gaseous WFCl5⁻, doublet, anion of: pentachlorofluorotungsten
functional: ωB97X-D3(BJ)
interatomic distance d(W-F): 1.850 Å
shortest distance from the central tungsten atom to a ligand chlorine atom: 2.304 Å
longest W–Cl distance from the central atom to a ligand: 2.344 Å
min ∠Cl-W-Cl: 90 deg
widest Cl–W–Cl angle: 179 deg
minimum Cl-W-F angle: 89 deg

POF$_3$* → PF$_3$* + O* over Ir(111) with a PF$_3$ precoverage of 2.9 per nm², periodic surface cell of 1.03 square nanometres
functional: rev-vdW-DF2
remark: this method missed its lab check on clean surfaces' barriers; any barrier to entering the layer is left out
E$_{TS}$ relative to the gas-phase reactant: -0.47 eV

Rh(111) surface, no adsorbates or surface termination groups, reaction ZnEt2 → ZnEt* + Et* (dissociative adsorption), 0.99 nm² simulation cell
functional: RPBE//r²SCAN+rVV10
remark: not checked against measurements; its electronic state is in doubt; r2SCAN+rVV10's magnetism here may be an artefact
energy change on going from the separated reactants to the product: -0.70 eV
reaction energy for the lowest-energy site found, from separated reactants to product: -0.93 eV

organosilica glass (SiCOH) with Si:CH3 = 3:2 (model composition Si$_{27}$C$_{18}$O$_{45}$H$_{54}$), reaction Si-O + HCl → Si-Cl + H-O of one molecule with one Si-O bond, single typical site: bond length 1.62 Å, Si under attack with 3 O and 1 C neighbors, departing O with 2 Si neighbors and a bond angle of 150°
functional: r²SCAN on r²SCAN+rVV10 geometries
remark: not checked against measurements; the glass is a bond-switching model
reactant complex energy with respect to the isolated molecule and the empty glass: -0.17 eV

non-crystalline SiO$_2$ with 4.1 surface OH groups per square nanometer, (cyclopentadienyl)tris(dimethylamido)hafnium adsorbed on a full inhibitor layer of acetic acid (bound by AcOH + OH* → C2H3O2* + H2O; 3.4 per nm²), less one molecule per cell,, 1.45 nm² periodic slab model
functional: r²SCAN+rVV10
remark: one patch of a glass that a learned potential made; the slab has a lower form
shortest distance from the molecule's H to an inhibitor's O: 2.42 Å
vertical distance of the precursor's Hf above the undisturbed layer's highest heavy atom: 0.4 Å
total Bader charge of the adsorbed molecule: 0.03 e

CuAu-I Ga$_{0.5}$Al$_{0.5}$As, $\mathrm{Pb_{Ga}}$, ordered alloy
functional: r²SCAN with HSE06 band edges
remark: this method missed its lab check
max. stable charge state q: 1 e
minimum stable charge q$_{min}$: -1 e

amorphous InGaZnO$_4$ with a low mass density of 5.53 g cm⁻³, In atom (neighbours O at 2.06, 2.13, 2.14, 2.19 and 2.22 Å; nearest metal Ga at 3.00 Å; 3.96 Å from the defect) at an O vacancy (charge +2; the missing O was bonded to 3 In and 1 Ga; nearest metals In at 1.7 Å, Ga at 2.5 Å, In at 2.5 Å, In at 2.6 Å and Zn at 3.0 Å)
functional: LAK on r²SCAN geometries
remark: such values missed their lab check, which had only other elements; a learned potential made the glass; includes a lasting rearrangement of the glass
¹¹⁵In quadrupole coupling C_Q (eQV_zz/h): -231 MHz
asymmetry η$_Q$ of the quadrupole coupling tensor: 0.46

gas-phase reaction SnH2(CO) → SnH2 + CO
functional: ωB97M(2)//PBE0-D3(BJ)
remark: not checked against measurements
bond dissociation energy at 298 K (as an enthalpy): 42.2 kJ mol⁻¹

amorphous InGaO_x (In/Ga = 3/1), In atom (with a share of the trapped electrons; neighbours O at 2.12, 2.12, 2.20 and 2.30 Å; nearest metal In at 2.84 Å; 4.92 Å from the defect) at interstitial H (charge -1; as a hydroxyl; nearest metals In at 2.6 Å, In at 2.7 Å, In at 2.8 Å, In at 2.9 Å and In at 3.1 Å)
functional: HSE06 on r²SCAN geometries
remark: such values missed their lab check, which had only other elements; a learned potential made the glass; it may ionize in a larger cell; metals trap two of the electrons, and in HSE06 such forms are almost never as stable as charge +1
¹¹⁵In quadrupole coupling C_Q (eQV_zz/h): -210 MHz
asymmetry η$_Q$ of the quadrupole coupling tensor: 0.14

amorphous InGaZnO_x (In/Ga/Zn molar ratio 2/1/1), O atom (bonded to 2 In, 1 Ga and 1 Zn; to 1 In, 1 Ga and 1 Zn without the defect; 3.57 Å from the defect) at an O vacancy holding one H (charge -1; as H on metal; the missing O was bonded to 2 In and 2 Zn; nearest metals Zn at 1.5 Å, Zn at 2.1 Å, In at 2.5 Å, In at 2.5 Å and In at 2.9 Å)
functional: HSE06 on r²SCAN geometries
remark: such values missed their lab check; a learned potential made the glass; it may ionize in a larger cell; metals trap two of the electrons, and in HSE06 such forms are almost never as stable as charge +1; includes a lasting rearrangement of the glass
¹⁷O QCC (C_Q): -3.20 MHz

Chevrel-phase lanthanum molybdenum sulfide, r2SCAN-optimized geometry
functional: PBEsol
ρ₀λ product along a (constant mean free path approximation): 80.4 ×10⁻¹⁶ Ω m²
ρ₀λ product along c (constant mean free path approximation): 27.1 ×10⁻¹⁶ Ω m²
resistivity scaling figure of merit ρλ (constant-λ approximation, from orientation-averaged σ): 48.6 ×10⁻¹⁶ Ω m²

oxygen vacancy near the a-ZrO$_2$/a-Al$_2$O$_3$ interface, a-ZrO$_2$ side, 0.6 Å from interface 2, local coordination 1 Al + 3 Zr
functional: HSE06
remark: one site in one model; a metastable level; this method missed its lab check
thermodynamic transition level ε(+1/0) relative to the valence band maximum of amorphous ZrO$_2$: 3.50 eV
E$_c$ − E(+1/0), amorphous ZrO$_2$: 1.57 eV
thermodynamic transition level ε(+1/0) relative to the valence band maximum of amorphous Al$_2$O$_3$: 3.10 eV
E$_c$ − E(+1/0), amorphous Al$_2$O$_3$: 2.34 eV

N-doped amorphous In-Zn-O (one N_O, In:Zn = 1:5), site: O, original first shell: 3 Zn at 1.90/1.91/1.92 Å + 1 In at 2.30 Å
functional: HSE06 (relaxed in HSE06)
remark: a learned potential made the glass; not checked against measurements, and a related check on crystals missed; one site in one model; may include the glass's own relaxation
(+1/-1) charge transition level above the VBM: 1.18 eV

[YCl(H$_2$O)$_7$]2+ in water, trigonal dodecahedral, S = 0
functional: B3LYP-D4/C-PCM with 12 explicit outer waters
remark: a species may have a lower form
average Y–Cl bond length: 2.875 Å
average Y–OH₂ bond length: 2.419 Å
H-bond count with outer waters (solute as donor): 14
n$_{HB}$ accepted from outer-shell waters: 7

4H-SiC (space group P6₃mc) in which Te replaces 2.08% of the Si atoms (1.0×10²¹ cm⁻³), periodic array of neutral dopants, site beside 4 C (hexagonal), at the undoped r2SCAN lattice, a competing form, moved to the site beside 4 C (quasi-cubic), site symmetry m
functional: r2SCAN
remark: not checked against measurements
energy above the ground-state defect configuration with 3m site symmetry: 0.03 eV
average first-shell distance around tellurium: 2.136 Å
shortest Te nearest-neighbor distance: 2.101 Å
largest distance from Te to a nearest neighbor: 2.227 Å
deviation of the tellurium position from the ideal site: 0.36 Å

bare (110) face of tungsten, reaction Zr(NMe2)4 → C8H23N4Zr* + H* (by C-H scission; Zr(NMe2)4 = tetrakis(dimethylamido)zirconium) at a full inhibitor layer of (dimethylamino)trimethylsilane (bound by SiMe3(NMe2) → SiC5H14N* + ½ H2; 2.0 per nm²), 1.48 nm² slab cell, gas phase at 10 Pa
functional: transition-state theory on r²SCAN+rVV10
remark: not checked against measurements; a product has no bond to the surface, and might desorb; an unconfirmed saddle; assumes that the H is carried off; the inhibitors move aside, over an unknown barrier; with estimated vibrations
common logarithm of the net per-site reaction rate in s⁻¹ at 150 °C, competition from other reactions ignored: -7.5
common logarithm of the net per-site reaction rate in s⁻¹ at 250 °C, competition from other reactions ignored: -7.5
common logarithm of the net per-site reaction rate in s⁻¹ at 350 °C, competition from other reactions ignored: -7.5